Simulation summary

ZnPtTi4, (101)-oriented slab, about 9 Å thick; HSE06 hybrid DFT; WF: 3.14 eV
PtSTe(001) slab (space group P21/m, monoclinic), 13.4 Å film; DFT (PBEsol); WF: 4.72 eV
phosphorus, substitutional Te dopant (Te_P) in a sheet, 1 in 48; r2SCAN meta-GGA (remark: doubtful); WF: 4.45 eV
Ni2Pd5(100) slab (space group I4/mmm, tetragonal), 5.4 Å film; DFT-LDA (remark: doubtful: the cells may differ in a second way, such as a distortion that only some of them made, so their differences needn't come from the stated change); WF: 5.19 eV
Sc4CS3(100) slab (space group I4/mmm, tetragonal), 12.6 Å film; HSE06 hybrid DFT; WF: 2.58 eV
Ir2RhTe6(100) slab (space group C2/m, monoclinic), 10.0 Å film; DFT (PBEsol); WF: 4.74 eV
MgMnAu2, (110) film, about 9 Å thick, with Cd for the outermost Mg; HSE06 hybrid DFT (remark: doubtful); WF: 4.41 eV
In3Rh2(0001) slab (space group P-3m1, trigonal), 10.9 Å film; TASK; WF: 4.24 eV
Cu7Ag2(110) slab (space group Immm, orthorhombic), 6.3 Å film; DFT-LDA; WF: 5.06 eV
AuPdYMg, (110)-oriented slab, about 12 Å thick, with Zn for the outermost Au; WC; WF: 2.89 eV
RhLaAsF(101) slab (space group P4/nmm, tetragonal), 10.9 Å film; rVV10; WF: 3.84 eV
VO (space group P4/nmm), (100) surface, 12.6 Å film; WC; WF: 3.14 eV
ordered Cd0.8Hg0.2O(100) slab (space group C2/m, monoclinic), 9.6 Å film; optPBE-vdW; WF: 5.23 eV
Pt4Co2Fe3(001) slab (space group C2/m, monoclinic), 15.0 Å film; BLYP; WF: 3.72 eV
ZnCr2C(11-20) slab (space group R-3m, rhombohedral), 5.6 Å film; DFT (PBEsol); WF: 4.15 eV
yttrium disilicide, (110)-oriented slab, about 8 Å thick, with La for the outermost Y; HISS+SOC; WF: 3.41 eV
Y3ScIr4 (space group P4/mmm), (110) surface, 11.6 Å film; vdW-DF2; WF: 4.04 eV
CuZr4Sc(110) slab (space group P4/mmm, tetragonal), 6.7 Å film; DFT (PBEsol); WF: 3.67 eV
HfScN2(11-20) slab (space group R-3m, rhombohedral), 9.5 Å film; rMS-RPBEl; WF: 2.52 eV
InBi2SbTe6, (010)-oriented slab, about 10 Å thick (on the ordered crystal's own axes), with Sc for the outermost Sb; HSE06 hybrid DFT; WF: 4.05 eV
WMo2Ge6 (space group Immm), (010) surface, 4.1 Å film; HSEsol; WF: 4.61 eV
Rb2NaP (space group P63/mmc), (10-10) surface, 4.6 Å film; BLYP; WF: 0.62 eV
In3Pd2Sr2(001) slab (space group C2/m, monoclinic), 20.9 Å film; r2SCAN meta-GGA; WF: 3.68 eV
NbPdSi (space group P-62m), (10-10) surface, 3.7 Å film; DFT (PBEsol); WF: 4.72 eV